Computed values

- Sc3S2 in R-3m, (11-20) surface, 3.6 Å film: DFT (r2SCAN) N(E) within ~0.2 eV of EF 1.365 states/eV per atom
- YScAgCu in P4mm, (110) face, 11.9 Å film: vdW-DF-cx N(E) within ~0.2 eV of EF 0.793 states/eV per atom
- CaCo₂Sn₂ in I4/mmm, (100) face, 6.3 Å film: DFT (PBEsol) N(E) within ~0.2 eV of EF 1.038 states/eV per atom, spin polarization around the Fermi energy -46.86 %, maximum local spin moment 0.996 μ_B
- ZrPtGa₂ in Pnma, (001) face, 14.8 Å film: DFT (r2SCAN) N(E) within ~0.2 eV of EF 0.423 states/eV per atom
- ScAl₂Si₂ in P3̄m1, (0001) face, 6.2 Å film: EV93 N(E) within ~0.2 eV of EF 0.503 states/eV per atom
- Au2SnSb in R-3m, (11-20) surface, 4.1 Å film: DFT (r2SCAN) N(E) within ~0.2 eV of EF 0.368 states/eV per atom
- BaLaNi2As2 in P-3m1: DFT (r2SCAN) N(E) within ~0.2 eV of EF 0.399 states/eV per atom
- Ti₄Nb₄Ir in I4/mmm, (110) face, 13.6 Å film: hybrid DFT (HSE06) N(E) within ~0.2 eV of EF 0.996 states/eV per atom
- SnGe₈C in R3m, (112̄0) face, 7.9 Å film: SOGGA N(E) within ~0.2 eV of EF 0.261 states/eV per atom
- WFe₂Ni in I4̄m2, (100) face, 3.6 Å film: DFT (PBEsol) N(E) within ~0.2 eV of EF 1.565 states/eV per atom, spin polarization around the Fermi energy -24.45 %, maximum local spin moment 2.340 μ_B
- V₄ZnAlC₂ in P6̄m2, (112̄0) face, 4.3 Å film: DFT (PBEsol) N(E) within ~0.2 eV of EF 0.639 states/eV per atom
- Y₃ZnGa₂ in P4/mmm: hybrid DFT (HSE06) (remark: doubtful) N(E) within ~0.2 eV of EF 0.385 states/eV per atom
- CoPt₃, film with its surfaces parallel to the (111) planes, about 11 Å thick: PBEsol+SOC N(E) within ~0.2 eV of EF 1.427 states/eV per atom, maximum local spin moment 1.969 μ_B, magnitude of the largest atomic orbital magnetic moment 0.076 μ_B
- AgCuNiSn in Ama2, (010) surface, 13.4 Å film: vdW-DF-cx N(E) within ~0.2 eV of EF 0.503 states/eV per atom
- TiTaW₂ in Imm2, (010) face, 6.8 Å film: vdW-DF2 N(E) within ~0.2 eV of EF 1.267 states/eV per atom
- SrSb₂ in P2₁/m, (110) face, 12.7 Å film: optB88-vdW N(E) within ~0.2 eV of EF 0.484 states/eV per atom